Task: estimate the PBEsol on rescaled r2SCAN geometries result for a free-standing [001] nanowire (d = 0.74 nm) of orthorhombic Ni1 Si1 in Pnma (modeled as a periodic Ni10Si10 cell of 20 atoms) (remark: this method missed its lab check on elements' work functions; partly reconstructed from the ideal cut).
Answer: workfunction ϕ 4.66 eV

Q: What does PBE0-D3(BJ)//ωB97X-D3(BJ) give for gaseous Zr(NMe2)⁺ (triplet, rearranged, cation of: (dimethylamido)zirconium) (remark: the singlet is spin-contaminated, so the true gap is probably about twice this)?
A: The ΔE(triplet → singlet) excluding zero-point energy is 0.23 eV.

Task: estimate the GGA-PBEsol result for the vacancy-mediated jump of one Hf solute atom into an adjacent vacant Al site in cubic Al in Fm-3m (2.83 Å hop along (0, 0.5, 0.5) in fractional coordinates) (remark: not checked against measurements).
Answer: activation barrier for the jump 1.10 eV

Task: estimate the transition-state theory on HSE06-D3(BJ)//r2SCAN+rVV10 result for the reaction Si-H* + AlEt3 → Si-AlEt2* + C2H6 (ligand exchange on a hydrogen-ended surface) on Si(100)-(2×1), with one H on each dimer atom (1.18 nm² cell) (remark: not checked against measurements).
Answer: log10 of the surface reaction rate constant in s⁻¹, starting from the adsorbed state, at 100 °C 1.4, log10 of the surface reaction rate constant in s⁻¹, starting from the adsorbed state, at 200 °C 3.7, log10 of the surface reaction rate constant in s⁻¹, starting from the adsorbed state, at 300 °C 5.3 and log10 of the surface reaction rate constant in s⁻¹, starting from the adsorbed state, at 400 °C 6.3

Task: estimate the ωB97M-V//ωB97X-D3(BJ) result for the gas-phase dissociation ZrCl3Br⁺ → ZrCl2Br + Cl⁺ (remark: not checked against measurements).
Answer: dissociation energy (T = 0 K) 7.06 eV

Task: estimate the GGA-PBEsol result for W substituting for Sc in L12 Al3Sc in Pm-3m (remark: not checked against measurements).
Answer: hydrostatic strain-induced shift in formation energy at ΔV/V = -1.5% -87 meV, hydrostatic strain-induced shift in formation energy at ΔV/V = +1.5% 85 meV, strain-induced change in formation energy, (001) biaxial strain of -2% -207 meV, strain-induced change in formation energy, (001) biaxial strain of +2% 152 meV, ΔE^f (σ ∥ [100], ε = -1%) -41 meV and ΔE^f (σ ∥ [100], ε = +1%) 32 meV

Q: What does r2SCAN with spin–orbit coupling give for tetragonal Ru2 Si2 Y1 in I4/mmm (r2SCAN-optimized geometry)?
A: The ρ₀λ product along a (constant mean free path approximation) is 16.2 ×10⁻¹⁶ Ω m², the resistivity–mean free path product for transport along c, constant-λ approximation is 10.0 ×10⁻¹⁶ Ω m² and the resistivity × mean free path (constant MFP, based on direction-averaged conductivity) is 13.4 ×10⁻¹⁶ Ω m².

Task: estimate the RPBE on rescaled r2SCAN geometries result for a free-standing [110] nanowire (d = 0.42 nm) of tetragonal Nb1 P1 in I4_1md (modeled as a periodic Nb2P2 cell of 4 atoms) (remark: not checked against measurements; the relaxation wasn't fully converged).
Answer: E − E_bulk per atom at 0 K 1.653 eV/atom and excess energy per unit nominal surface area at 0 K 1.70 J m-2

Q: What does detailed balance with unit sticking on rev-vdW-DF2 give for SiBr2I2 bound to the Si-terminated (210) face of HfSi (unit cell with b < c < a) (remark: this method missed its lab check on binding energies; an adsorbate has partly split; some starts fell apart, so it may be short-lived)?
A: The log₁₀ of the desorption rate coefficient in s⁻¹ at 200 °C is -16.9, the log₁₀ of the desorption rate coefficient in s⁻¹ at 300 °C is -11.1 and the log₁₀ of the desorption rate coefficient in s⁻¹ at 400 °C is -7.0.

Q: What does B2GP-PLYP-D3(BJ)//ωB97X-D3(BJ) give for the reaction GaCl(PH3)(g) + e⁻ → GaCl⁻(g) + PH3⁺(g) + e⁻ (remark: not checked against measurements)?
A: The Eth (thermochemical, 0 K) is 9.69 eV.

Q: What does RPBE on rescaled rev-vdW-DF2 geometries give for Si in place of one Ti atom 0.6 Å below the Si/Ti-terminated C54-TiSi2(131) surface (axes a < b < c) (remark: the same calculation in rev-vdW-DF2 missed its lab check on pure metals; metastable, as a structure with a displaced host atom lies lower)?
A: The E_sub (Si replacing Ti, solid Si and Ti as references) is 2.64 eV and the segregation energy ΔE_seg referenced to a like site 4.6 Å beneath the surface (negative values favour this site) is -1.07 eV.

Q: What does r²SCAN give for N on O's site in rutile SnO2 in P42/mnm (charge -1, atom: O with 3 Sn at 2.01 to 2.10 Å, 2.7 Å from the defect)?
A: The net Bader charge on O in the ground state is -1.30 e and the defect-induced change in the Bader charge on oxygen is -0.01 e.

Q: What does r2SCAN+rVV10 give for a vacuum-separated ZrO2 (001) slab containing 6 cation planes and constructed from the tetragonal structure (space group P42/nmc) (indexed in a 3.6 × 3.6 × 5.2 Å basis, double-sided H2O adsorption, 3 per side per 26 Å² cell) (remark: not checked against measurements; the film left that phase as it relaxed, and what it became depends on the search; some molecules are loosely bound and turn easily; sensitive to the arrangement of H)?
A: The cation layer 1–2 spacing change vs. bulk (layer 1 on the higher-E_vac side) is 3.3 %, the cation layer 2–3 spacing change vs. bulk (layer 1 on the higher-E_vac side) is 3.1 %, the cation layer 3–4 spacing change vs. bulk (layer 1 on the higher-E_vac side) is 2.4 %, the cation layer 4–5 spacing change vs. bulk (layer 1 on the higher-E_vac side) is 1.4 % and the cation layer 5–6 spacing change vs. bulk (layer 1 on the higher-E_vac side) is 2.0 %.

Task: estimate the ωB97M-V//ωB97X-D3(BJ) result for the gas-phase dissociation SiCpH⁺ → SiH + Cp⁺ (remark: not checked against measurements).
Answer: dissociation energy (T = 0 K) 4.03 eV

Q: What does optB88-vdW//rev-vdW-DF2 give for cleavage of boron from surface-bound BBB, with B2 and B both staying adsorbed, on TaSi2(10-12) terminated by silicon (remark: not checked against measurements; the surface itself rearranges)?
A: The reaction energy at infinite separation of the adsorbed species is -0.17 eV.

Task: estimate the PBE0-D3(BJ)//ωB97X-D3(BJ) result for the gas-phase ion-pair formation e⁻ + RhCp(C2H4)2 → Rh(C2H4)2⁺ + Cp⁻ + e⁻ (remark: not checked against measurements; a ground state's spin is unsure).
Answer: Eth (thermochemical, 0 K) 8.50 eV

Q: What does rev-vdW-DF2 give for W adatom on a freestanding h-BN monolayer?
A: The favoured charge state q for EF in the middle of the gap is 0.00 e.

Task: estimate the r²SCAN result for an O atom (bonded to 1 In, 1 Ga and 1 Zn at 1.88 to 2.13 Å) in amorphous InGaZnO4 (defect-free, quenched sample 8) (remark: such values missed their lab check; a learned potential made the glass).
Answer: ¹⁷O NMR quadrupolar coupling parameter C_Q 3.36 MHz and asymmetry parameter η of the electric field gradient tensor 0.39

Q: What does r²SCAN give for cubic N1 Nb1 in Fm-3m (stretched along [111], otherwise unconstrained) (remark: in r2SCAN the structure is unstable, or nearly so, even before it's strained)?
A: The Nb-N bond length (most elongated bond of this type) under a tensile strain of 57.5% is 2.587 Å and the Nb-N bond length (most elongated bond of this type) under a tensile strain of 60% is 2.611 Å.

Task: estimate the RPBE//r2SCAN+rVV10 result for the removal of one surface atom as NH3(g) on AlN(10-10), with one F on each top Al and one H on each top N, after adsorbing 6.5 HF per nm² (0.93 nm² surface cell) (remark: not checked against measurements; a rebuilt layer, which a real surface needn't reach; an upper bound).
Answer: energy of removal at the most favourable site found, using surface ligands where any are needed 0.88 eV

Q: What does LDA give for rutile TiO2 with 2 Sc for Ti and 1 O vacancy in 8 formula units (lowest arrangement found, (110) film clamped to the lattice of MoO2, space group Cm, the ideal rutile cell's axes a ≤ b, single domain at 0 K and fixed strain) (remark: the same calculation in r2SCAN+rVV10 missed its lab check; for one orientation of the dopants; undoped rutile TiO2 comes out much too soft)?
A: The out-of-plane εr between E = −1 and +1 MV/cm is 10.6, the induced out-of-plane polarisation at a field of 1 MV/cm, in the stiffer sense is 0.85 μC/cm² and the stored energy density U (E = 1 MV/cm, out of plane, stiffer polarity) is 0.43 J/cm³.

Q: What does vdW-DF2 give for CF3 adsorbed on Ru(0001), with a full layer of H in fcc hollows (coverage 0.99 per nm², intact) (remark: at best metastable, as a reacted form is lower in r2SCAN+rVV10)?
A: The shortest C_ads–Ru_surf bond distance is 2.18 Å.

Q: What does r²SCAN give for P on Si's site in β-Si3N4 in P63/m (charge -1) (remark: such values missed their lab check)?
A: The initial-state ΔEB(N 1s) w.r.t. perfect crystal (avg. of 2 atoms at r = 1.6 Å from defect center, lower-valued of 2 site types at this r) is -0.21 eV, the initial-state chemical shift of the nitrogen 1s binding energy, referenced to the perfect lattice, for the atom with the higher value of 2 distinct kinds lying 1.6 Å from the centre of the defect is -0.14 eV, the defect-induced change in the 1s binding energy of one nitrogen atom 2.5 Å from the center of the defect (initial-state model, relative to the perfect crystal) is -2.92 eV, the initial-state ΔEB(Si 2p) w.r.t. perfect crystal (avg. of 4 atoms at r = 2.9 Å from defect center, lower-valued of 2 site types at this r) is -0.39 eV, the initial-state Si 2p core-level binding energy shift relative to the pristine crystal, averaged over 2 atoms at 2.9 Å from the defect center (higher value of 2 inequivalent site types at that distance) is -0.29 eV and the defect-induced change in the 1s binding energy of one nitrogen atom 3.0 Å from the center of the defect (initial-state model, relative to the perfect crystal) is -0.34 eV.

Q: What does r2SCAN+rVV10//rev-vdW-DF2 give for the reaction Ti(CH3CH(CH2)CH3)(N(CH3)2)2Cl* → Ti(N(CH3)2)2Cl* + CH3CH(CH2)CH3* on Al-terminated γ-TiAl(110) (remark: the same calculation in rev-vdW-DF2 missed its lab check; the energy of spin polarization is rev-vdW-DF2's; the program warned about an electronic state; the slab's lower magnetic state isn't used)?
A: The transition-state energy relative to the adsorbed reactant is 0.57 eV.

Q: What does r2SCAN+rVV10//rev-vdW-DF2 give for SiH2N(C(CH3)(NCH3))(CH3) adsorbed at the (111) facet of Ni (remark: the same calculation in rev-vdW-DF2 missed its lab check)?
A: The ΔE_form (ref. CH4(g), NH3(g), SiH4(g), H2(g)) is 1.98 eV.

Q: What does PBE0-D3(BJ)//ωB97X-D3(BJ) give for the gas-phase ion-pair formation e⁻ + SnHMe2 → SnMe2⁺ + H⁻ + e⁻ (remark: not checked against measurements)?
A: The Eth (thermochemical, 0 K) is 8.92 eV.

Q: What does CCSD(T)//ωB97X-D3(BJ) give for the electron-attachment-induced fragmentation of vapor-phase OsOF2 into OsOF⁻ and neutral F (remark: not checked against measurements; some of this molecule's thresholds have a large triples correction)?
A: The Eth (thermochemical, 0 K) is 1.86 eV.

Task: estimate the r2SCAN+rVV10 result for dimethylbis(methylcyclopentadienyl)hafnium adsorbed on a full inhibitor layer of acetic acid (bound by AcOH + OH* → C2H3O2* + H2O; 6.7 per nm²), less one molecule per cell, on amorphous HfO2 with 6.7 OH/nm² (1.19 nm² supercell) (remark: not checked against measurements; one patch of a glass that a learned potential made).
Answer: energy of molecular adsorption, with negative values meaning bound -0.80 eV

Q: What does transition-state theory on optB88-vdW//r2SCAN+rVV10 give for the reaction Ru(tmm)(CO)3 → Ru(tmm)(CO)2* + CO* (Ru(tmm)(CO)3 = tricarbonyl(trimethylenemethane)ruthenium) at a full inhibitor layer of aniline (bound by aniline → aniline*; 1.8 per nm²), less one molecule per cell, on bare Pt(111) slab (1.67 nm² supercell, gas pressure 10 Pa) (remark: not checked against measurements; with estimated vibrations)?
A: The kB T² d ln k/dT for the reaction from the adsorbed state at 250 °C is 0.32 eV, the log10 of the rate constant from the adsorbed state in s⁻¹ at 250 °C is 10.0, the log kb (base 10, backward reaction, s⁻¹) at 250 °C is 8.0 and the base-10 logarithm of the per-site forward rate in s⁻¹ at 250 °C, assuming no reverse reaction is 4.2.

Q: What does rev-vdW-DF2//r2SCAN+rVV10 give for the reaction Ru(PhEt)(Et-chd) → C16H21Ru* + H* (by C-H scission; Ru(PhEt)(Et-chd) = (1-ethyl-1,4-cyclohexadiene)(ethylbenzene)ruthenium) on a-WO3 with 4.1 OH/nm² (W native oxide model) (1.46 nm² supercell) (remark: r2SCAN+rVV10 missed its lab check on barriers; a lower path may exist; one patch of a glass that a learned potential made; the path was followed in a higher electronic state)?
A: The transition-state energy referenced to the reactants at infinite separation is 0.31 eV.

Q: What does RPA+rSE@PBEsol//r2SCAN+rVV10 give for GaMe3 adsorbed on bare Ge(100), with buckled dimers (p(2×2)) (adsorbed as the whole molecule, 0.78 per square nanometre) (remark: not checked against measurements; distant slab atoms move, so it may depend on the cell's size; at best metastable, as a reacted form is lower in r2SCAN+rVV10)?
A: The adsorption energy E_ads (negative = exothermic) is -0.54 eV.

Task: estimate the DD-PBE0 result for Cl on O's site in amorphous In-Ga oxide (In:Ga = 1:2) (at an O site originally bonded to Ga at 1.88 Å, Ga at 1.94 Å, Ga at 2.03 Å, Ga at 2.07 Å) (remark: a learned potential made the glass; not checked against measurements; one site in one model; includes a lasting rearrangement of the glass).
Answer: Ec − ε(1+/1-) -0.11 eV